DFT results

Task: estimate the hybrid DFT (HSE06) result for TiCo intermetallic in #221 (uniaxial strain ε = -3.6% along [111]).
Answer: density of states N(E) averaged over approximately E_F ± 0.2 eV 0.306 states/eV per atom and spin polarization near E_F 57.02 %

Q: What does DFT (r2SCAN) give for Pt5Ni2 intermetallic in #139?
A: The density of states N(E) averaged over approximately E_F ± 0.2 eV is 1.225 states/eV per atom, the spin polarization near E_F is -26.33 % and the largest atomic spin magnetic moment is 0.828 μ_B.

Q: What does DFT (PBEsol) give for half-Heusler MgCuSb (biaxial ε_∥ = +1.5%, (001) plane)?
A: The lowest zone-center optical phonon frequency (negative if imaginary) is 157.8 cm^-1.

Task: estimate the MS1 result for Nb1 Pt2 S1 Se5 in #156.
Answer: calculated E_gap 0.0 eV

Task: estimate the rev-vdW-DF2 result for silver(I) tricyanomethanide in #46 (P = 2 GPa).
Answer: longest N bond length in the first coordination shell 1.171 Å and volume change -8.236 %

Q: What does vdW-DF-cx give for KSnTe2 (potassium tin telluride) in #140?
A: The density of states N(E) averaged over approximately E_F ± 0.2 eV is 0.315 states/eV per atom.

Task: estimate the optPBE-vdW result for Al2 Bi1 Ga3 P4 in #160.
Answer: mean atomic volume 23 Å^3/atom

Task: estimate the DFT (PBEsol) result for Pb3SnHf2O9 (lead tin hafnium oxide) in #123 (P = 1.5 GPa).
Answer: mean atomic volume 14 Å^3/atom

Q: What does DFT (r2SCAN) give for CrPt7 in I4/mmm?
A: The mass density is 19.51 g/cm3, the mean nearest-neighbor separation is 2.741 Å, the lattice parameter along the a axis is 3.918 Å, the c lattice constant is 15.72 Å and the mean bond length between the Cr site and its 12 nearest neighbours is 2.744 Å.

Task: estimate the AM05 result for Pb4MgS3Se2 in I4mm (+4.5% shear strain between [100] and [001]) (remark: doubtful: the cells may differ in a second way, such as a distortion that only some of them made, so their differences needn't come from the stated change).
Answer: hole effective mass m_h* harmonically averaged over directions 0.278 m₀

Task: estimate the DFT (LDA) result for ordered Zn0.25Cd0.75S in #215.
Answer: mean atomic volume 23 Å^3/atom

Q: What does PET-OMat-S (machine-learned potential) give for Ti3Mo2C2N3 in R3m?
A: The mean atomic volume is 10 Å^3/atom.

Task: estimate the DFT (r2SCAN) result for Ru3Al2B2 (ruthenium aluminum boride) in #65.
Answer: Debye temperature from elastic wave velocities 566.1 K

Task: estimate the SevenNet-0 (machine-learned potential) result for Mo3Co3Cu in R3m (at 16 GPa).
Answer: mean atomic volume 12 Å^3/atom

Task: estimate the GFN1-xTB (tight binding) result for Pb5CdSe3Te3 in P3m1.
Answer: lowest zone-center optical phonon frequency (negative if imaginary) 34.19 cm^-1

Q: What does SevenNet-l3i5+D3(BJ) (machine-learned potential) give for AgCdInSe3 in Cm (Cm order with 57% unlike pairs)?
A: The mean atomic volume is 28 Å^3/atom.

Q: What does optPBE-vdW give for RbPbIBr2 in Cmc21 (remark: doubtful)?
A: The hole effective mass m_h* harmonically averaged over directions is 0.871 m₀.

Task: estimate the r2SCAN+rVV10 result for Hf1 Se2 Sn1 Te2 in #8 (at the lattice parameters of HfTiSe2Te2).
Answer: density of states N(E) averaged over approximately E_F ± 0.2 eV 0.208 states/eV per atom

Task: estimate the hybrid DFT (HSE06) result for Bi2 Ge1 O5 in #36 (biaxial ε_∥ = -2%, (100) plane).
Answer: calculated min. direct gap 4.063 eV
As measured, Bi2 Ge1 O5 (orthorhombic, Cmc21) has an optical gap of 3.35 eV (powder, nanostructure, from absorption edge near 370 nm, nanosheet microflowers, UV-vis diffuse reflectance).

Task: estimate the DFT (PBEsol) result for LaLuSbBi in R3m.
Answer: mean atomic volume 31 Å^3/atom

Task: estimate the hybrid DFT (HSE06) result for K2PdHg2Cl8 (potassium palladium mercury chloride) in #12 (remark: doubtful: it includes the strain energy of another functional's geometry).
Answer: heat of formation -1.2 eV/atom

Task: estimate the hybrid DFT (HSE06) result for Al1 Ni1 Pd1 Si1 Sr1 in #28 (at the lattice parameters of SrNiPdGaSi).
Answer: density of states N(E) averaged over approximately E_F ± 0.4 eV 0.468 states/eV per atom

Q: What does HSE06+D3 give for C6H3I2NO3 in #2?
A: The calculated min. direct gap is 2.847 eV and the hole effective mass m_h* harmonically averaged over directions is 1.418 m₀.

Q: What does DFT (PBEsol) give for Cd2 Hg2 S1 Te3 in #1 (remark: doubtful: it relaxed to a cell whose proportions differ from the given one's by over 8%; without LO-TO splitting)?
A: The highest Γ-point phonon frequency is 259 cm^-1.